PtCuGa4 in P4/mmm, (101) facet, 10.1 Å thick film; GGA-PBEsol; theoretical bandgap: 0.00 eV